First-principles data

formula & case & method & remark & result \\
\hline
P-4m2 GaAlAs2 with 6.8×10²⁰ C atoms/cm³ occupying 6.25% of the Ga positions & ordered alloy, periodic array of neutral dopants, at the undoped r2SCAN lattice, no spin-orbit coupling & LAK on r2SCAN geometries & not checked against measurements & conduction band energy at the Γ point with respect to the CBM in the pristine host 0.143 eV; Ec(0.94 of Γ→M) − E_CBM in the undoped host 0.248 eV \\
P-4m2 GaAlAs2 with 6.8×10²⁰ Cd atoms/cm³ occupying 6.25% of the Ga positions & ordered alloy, periodic array of neutral dopants, at the undoped r2SCAN lattice, no spin-orbit coupling & r2SCAN meta-GGA & not checked against measurements & conduction band energy at the Γ point with respect to the CBM in the pristine host 0.074 eV; doping-induced shift of the Γ valley relative to the conduction band edge 0.034 eV; Ec(0.94 of Γ→M) − E_CBM in the undoped host 0.304 eV; Δ(E_valley − E_CBM) on doping for the conduction valley at fraction 0.94 from Γ toward M -0.003 eV \\